Computed values

Compound & Space group & Functional & Result \\
\hline
TcMnO$_4$F & C2/m, no. 12 & r2SCAN+U & conduction-band density-of-states effective mass 9.1 m_0; 300 K effective density of conduction-band states N$_C$ 6.9e+20 cm^-3; spacing of the two lowest conduction bands in the spin channel of the CBM 0.02 eV; effective mass (holes) 3.1 m_0; effective hole mass for density of states calculations 6.9 m_0; valence-band effective DOS at 300 K 4.6e+20 cm^-3 \\
RhVSi & Pnma, no. 62 & DFT-r2SCAN & ħω_p 1.99 eV; square root of the mean-square Fermi velocity 1.67 ×10⁵ m/s; ρ·λ 22.3 ×10⁻¹⁶ Ω m²; minimum plasma frequency 1.60 eV; largest principal value of ω$_p$ 2.35 eV; figure of merit ρλ along the optimal transport axis 16.6 ×10⁻¹⁶ Ω m² \\
U3O8 & Ama2 & r2SCAN+U & mean atoms-in-molecules (AIM) charge on U 2.99 e; mean atoms-in-molecules (AIM) charge on O -1.12 e \\
LaSiTe$_3$ & P2$_1$/c, no. 14 & r2SCAN+rVV10 & principal component of the electric field gradient at the lanthanum site -5.11 ×10²¹ V/m²; EFG asymmetry parameter η at the La site 0.90; unsigned quadrupole coupling constant (QCC) of La 25.5 MHz; highest ν$_{NQR}$(La) 4.98 MHz; principal component of the electric field gradient at the silicon site -2.89 ×10²¹ V/m²; EFG asymmetry parameter η at the Si site 0.34 \\
Ba2CrSnO6 & I4/mmm & r2SCAN+U & energy above the convex hull 78 meV/atom; mass per unit volume 6.87 g/cc; heat of formation with spin-orbit effects included -2.526 eV atom⁻¹ \\
VLuO$_3$ & Pnma, no. 62 & r2SCAN+U & modulus of elasticity in shear 95.4 GPa; Young's modulus of elasticity 248 GPa; Poisson's ratio 0.30; mass per unit volume 8.31 g/cc; bulk modulus B 202 GPa; universal elastic anisotropy index 0.10 \\
CuTeSe$_4$ & P2/c, no. 13 & r2SCAN+rVV10 & 46 component of the elastic stiffness tensor in Voigt notation -0.1 GPa \\
Ni$_2$Y$_3$Ge$_4$ & C2/m, no. 12 & DFT-r2SCAN & 44 component of the elastic stiffness tensor in Voigt notation 59.4 GPa; 55 component of the elastic stiffness tensor in Voigt notation 67.2 GPa; 66 component of the elastic stiffness tensor in Voigt notation 57.2 GPa; 15 component of the elastic stiffness tensor in Voigt notation -17.4 GPa; 25 component of the elastic stiffness tensor in Voigt notation -17.5 GPa; 35 component of the elastic stiffness tensor in Voigt notation -23.0 GPa \\